Calculated properties

crystal	symmetry	case	theory	remark	E_f [eV]
monoclinic GaAlAs2	#8	neutral vacancy on the arsenic sublattice (site 6 of 6), 36-atom cell, μi = μi(pure element)	PBEsol+D3(BJ)	doubtful: it includes the strain energy of another functional's geometry	3.48
monoclinic TaNbMoSi6	#3	neutral vacancy on the niobium sublattice, 36-atom cell, μi = μi(pure element)	DFT-PBE	-	3.35
RuCuAl4	I422	neutral Ru-on-Cu antisite, 24-atom cell, from the pure elements	DFT-r2SCAN	-	-0.34
B1 lead(II) selenide	-	neutral native lead interstitial, Pb-rich environment, 32 atoms per supercell	AM05	doubtful: it includes the strain energy of another functional's geometry	2.74
trigonal Sc3AlIn2N6	#157	neutral vacancy on the scandium sublattice, 36-atom cell, μi = μi(pure element)	DFT-PBEsol	-	10.36
tetragonal In2PAs	#115	neutral vacancy on the phosphorus sublattice, 32-atom cell, μi = μi(pure element)	DFT (LDA)	-	2.64
trigonal In2GaSb3	#156	neutral vacancy on the indium sublattice (site 2 of 2), 24-atom cell, μi = μi(pure element)	DFT-PBEsol	-	2.13
hexagonal WMoS2Te2	#187	neutral vacancy on the tellurium sublattice, 24-atom cell, μi = μi(pure element)	PBE+D3(BJ)	-	2.01
H2CdGeO4	Pm	neutral Cd vacancy, 32-atom cell, from the pure elements	MACE-MPA-0+D3(BJ) (machine-learned potential)	-	3.94
PbMg2S3O12	P63/m	neutral Mg vacancy, 36-atom cell, from the pure elements	PET-OMat-S (machine-learned potential)	-	8.11
tetragonal niobium phosphide (NbP)	#109	neutral native niobium interstitial, P-rich environment, 36 atoms per supercell	optB86b-vdW	doubtful: it includes the strain energy of another functional's geometry	8.31
Si3GeO8	C2	neutral Si vacancy (site 2 of 2), 48-atom cell, from the pure elements	SevenNet-0+D3(BJ) (machine-learned potential)	-	14.73
rhombohedral Rh3Pb2Se2	#166	neutral vacancy on the selenium sublattice, 28-atom cell, μi = μi(pure element)	DFT-PBEsol	-	2.54
tetragonal SrCaTi2O6	#121	neutral titanium-on-strontium antisite defect, 40-atom cell, μi = μi(pure element)	PET-OMat-S (machine-learned potential)	-	3.43
BiSb3Se6	Cm	neutral Bi-on-Se antisite (site 6 of 6), 30-atom cell, from the pure elements	SevenNet-l3i5+D3(BJ) (machine-learned potential)	-	1.57
Ge2SiN4	Cc	neutral N interstitial, 28-atom cell, from the pure elements	PW91	doubtful: it includes the strain energy of another functional's geometry	3.67
Cd3Be3S5Se	P3m1	neutral S vacancy (site 3 of 5), 36-atom cell, from the pure elements	PET-OMat-S (machine-learned potential)	-	4.09
WMoO6	P4mm	neutral W vacancy, 32-atom cell, from the pure elements	DFT-r2SCAN	doubtful: the cell's symmetry or starting geometry may have kept it from a lower structure	17.65
Ga2Al2PAs3	P-4m2	neutral Al-on-As antisite (next to 2 Al and 2 Ga), under +0.5% of biaxial strain in the (001) plane (on the ordered crystal's own axes), 32-atom cell, from the pure elements	DFT (LDA)	doubtful: it includes the strain energy of another functional's geometry	2.86
trigonal LN	-	neutral vacancy on the niobium sublattice, 40-atom cell, μi = μi(pure element)	PET-OMat-S+D3(BJ) (machine-learned potential)	-	16.66
rhombohedral Si5C3Ge2	#160	neutral carbon-on-silicon antisite defect (site 5 of 5), 30-atom cell, μi = μi(pure element)	PET-OMat-S (machine-learned potential)	-	4.19
cubic spinel zinc indate	-	neutral vacancy on the indium sublattice, 28-atom cell, μi = μi(pure element)	DFT-PBE	-	7.66
CaZrCo4Si4	C2/m	neutral Co vacancy (site 1 of 2), 30-atom cell, from the pure elements	PET-OMat-S (machine-learned potential)	-	1.82
HfZrS4	P-3m1	neutral Zr vacancy, 24-atom cell, from the pure elements	PBE+D3(BJ)	doubtful	9.30